Within HSE06 ΔSCF on r2SCAN+rVV10 geometries, a C atom (bonded to 3 H and C; one of 2 alike) of intact adsorbed acetone on clean (101) face of TiO2 in the anatase structure (coverage 0.86 per nm²) (remark: not checked against measurements) is found to have a core-level C 1s binding-energy shift (relative to C bonded to 3 H and C in gaseous acetone) of 0.02 eV.
Si–Br bond rupture by F⁻(aq) in the post-halogen-etch silicon model cluster Si(SiH3)3–Br (2 further explicit waters, etchant at 1 mol/L, associative path) was studied in ωB97M-V/C-PCM//B3LYP-D4 (remark: this method missed its lab check; no saddle was found, so a constrained structure stands in for it), where its Gibbs energy of the second transition state relative to the separated reactants (Si-Br breaks, 25 °C) equals -64.3 kJ/mol.
An O atom (bonded to 1 Ga and 3 Zn; 3.46 Å from the defect) at an O vacancy with one H 2.5 Å away (charge -1; as H on metal; the missing O was bonded to 2 Ga and 2 Zn; the metals nearest to the vacant site are Zn at 1.6 Å, Ga at 2.1 Å, Ga at 2.2 Å, Zn at 2.4 Å and Ga at 3.6 Å) in a-Ga-Zn-O (cation ratio Ga:Zn = 2:1) was studied in HSE06 on r2SCAN geometries (remark: such values missed their lab check; a learned potential made the glass; metals trap two of the electrons), where its quadrupole coupling C_Q of ¹⁷O equals 1.06 MHz.
perovskite-phase SrTiO3 with Ba occupying 4 of the Sr sites and Hf occupying 4 of the Ti sites in 8 formula units (one quasi-random cell, stress-free, space group Cc, pseudocubic axes a ≤ b ≤ c, single domain at 0 K and fixed strain) was studied in DFT-PBEsol (remark: the same calculation in r2SCAN+rVV10 missed its lab check; omits the quantum motion that keeps real SrTiO3 non-polar), where its permittivity between fields of ±1 MV/cm (along a) equals 64.8, its polarization induced by 1 MV/cm (along a, in the stiffer sense) equals 5.13 μC/cm², its energy density stored at 1 MV/cm (along a, in the stiffer sense) equals 2.49 J/cm³, its polarization induced by 1 MV/cm (along a, in the softer sense) equals 6.17 μC/cm² and its energy density stored at 1 MV/cm (along a, in the softer sense) equals 3.21 J/cm³.
An O atom (bonded to 1 In, 1 Ga and 2 Zn; 3.54 Å from the defect) at an O vacancy with one H 2.2 Å away (charge -1; as H on metal; the missing O was bonded to 2 In and 1 Zn; the metals nearest to the vacant site are Zn at 1.7 Å, In at 2.0 Å, In at 2.4 Å, Zn at 2.9 Å and Ga at 3.5 Å) in amorphous In-Ga-Zn-O (In:Ga:Zn = 2:1:2) was studied in LAK on r2SCAN geometries (remark: such values missed their lab check; a learned potential made the glass; metals trap two of the electrons, and in HSE06 such forms are almost never as stable as charge +1), where its quadrupole coupling C_Q of ¹⁷O equals -2.10 MHz.
Within r2SCAN+rVV10, the reaction Sn-O-H* + SiH3(NiPr2) → Sn-O-SiH3* + HNiPr2 (next cycle's ligand exchange; following O-H* + SnCl4 → O-SnCl3* + HCl and then O-SnCl3* + H2O → O-SnCl2(OH)* + HCl and then O-SnCl2(OH)* + H2O → O-SnCl(OH)2* + HCl and then O-SnCl(OH)2* + H2O → O-Sn(OH)3* + HCl; the grafted Sn is bonded to one O and one OH of the surface) on α-cristobalite SiO2(101) surface with 4.9 single silanol groups/nm² (1.63 nm² cell) (remark: this method missed its lab check on barriers; a barrierless path may exist; the starting surface has a lower form) is found to have an activation barrier (from the adsorbed state) of 0.11 eV and a transition-state energy (relative to the separated reactants) of -0.71 eV.
Within DFT-PBEsol, the band of the wag of NH2 bonded to two Si (one mode per cell) at the reacting site after the step N-MoCl4* + NH3 → N-MoCl3(NH2)* + HCl (earlier: MoCl5 binds at N-H and loses Cl as HCl; one surface proton had also moved) on β-Si3N4(0001) with surface densities of 6.0 nm⁻² for NH2 and 6.0 nm⁻² for NH (1.5 nm² cell) (remark: not checked against measurements; the product may have lower forms) is found to have an infrared intensity (per cell, field normal to the surface) of 8.1 km/mol.
Within DFT-r2SCAN, an O atom (bonded to 3 In and 1 Ga; to 2 In and 1 Ga without the defect; 2.40 Å from the defect) at interstitial H (charge -1; as a hydroxyl; nearest metals Ga at 2.4 Å, Ga at 2.4 Å, In at 3.0 Å, In at 3.0 Å and Zn at 3.3 Å) in amorphous In-Ga-Zn-O (In:Ga:Zn = 3:1:1) (remark: such values missed their lab check; a learned potential made the glass; metals trap two of the electrons, and in HSE06 such forms are almost never as stable as charge +1; includes a lasting rearrangement of the glass) is found to have a quadrupole coupling C_Q of ¹⁷O of 2.90 MHz and a field-gradient asymmetry η of 0.26.
A surface Ti atom (bonded to 5 N, and to Cl and Ti of the adsorbate; level with the adsorbate-free surface's top heavy atom) beside the adsorbed product of the step TiCl4 → TiCl3* + Cl* on clean (100)-oriented TiN surface (coverage 0.86 per nm²) was studied in PBEsol ΔSCF on r2SCAN+rVV10 geometries (remark: its lab check passed, but had no case like this; not fully relaxed in its magnetic state; the product may have lower forms), where its core-level Ti 2p3/2 binding-energy shift (relative to the substrate's own line) equals -0.08 eV.
Within optB86b-vdW on r2SCAN geometries, Pd migration by the vacancy mechanism in Ni2Si (Pnma) (on Ni's site, paired with a vacancy of Ni, axes b < a < c) (remark: not checked against measurements; activation energies built on it missed their lab check) is found to have a migration barrier (along [010]) of 1.32 eV, a upper bound on the migration barrier (within the (100) plane) of 1.35 eV, a upper bound on the migration barrier (in all three dimensions) of 1.52 eV and a top of the highest hop in which the guest moves (above the lowest guest-vacancy pair) of 0.84 eV.
A Cr atom occupying an Al lattice site (CrAl) in NiAl (nickel monoaluminide) (Pm-3m) was studied in DFT-r2SCAN, where its Bader charge of Cr equals 0.67 e, its magnetic moment of Cr equals 3.08 μB, its relaxation volume equals 1.5 Å³, its shortest Cr-Ni distance equals 2.53 Å and its shortest Cr-Al distance equals 2.83 Å.
Within r2SCAN+rVV10, antipolar orthorhombic (Pbca) ZrO2 with La on 6.25% of the cation sites and Mo on 3.12% of the cation sites (stress-free, one quasi-random Zr29La2MoO64 cell) is found to have a volume per cation site of 34.27 Å³.
interstitial hydrogen near the Si3N4/Si(111) heterointerface (2.4 Å into the Si from interface 1, bonded to 1 Si at charge +1, bonded to 1 Si at charge -1, Fermi level at the VBM of Si, against H2 molecules) was studied in DFT-r2SCAN (remark: one site in one model; not checked against measurements), where its formation energy (charge +1) equals -0.01 eV, its formation energy (charge 0) equals 1.26 eV and its formation energy (charge -1) equals 1.99 eV.
Within DD-PBE0 on HSE06 geometries, a Sb atom occupying an Y lattice site (SbY) in C-type yttrium oxide (charge -3, spin 1/2, on the Y site with 6 O at a mean 2.28 Å, about C2 symmetry, nucleus: Y with 6 O at 2.19 to 2.35 Å, 5.85 Å from the atom with the most spin, mean of 2 alike) (remark: this charge is never the stable one) is found to have a net spin on the atom (in its Voronoi cell) of 0.003 electrons.
an O vacancy holding one H in amorphous In-Mg oxide (In:Mg = 5:1) (Fermi level at the conduction band minimum, against ½O2 and ½H2) was studied in DFT-HSE06 (remark: a learned potential made the glass; not checked against measurements; only 6 of 12 sites gave a value; some of its traps are shallow in r2SCAN, and may ionise in a larger cell), where its standard deviation over sites of the formation energy (charge -1) equals 0.81 eV.
a 3-layer stack of α-In2Se3-type Ga2Se3 (fourfold side down) in AbBcA BcCaB CaAbC stacking (sites lettered from the bottom, anions in capitals) was studied in rev-vdW-DF2 (remark: not checked against measurements), where its lattice constant (fixed at the lone layer's) equals 3.808 Å.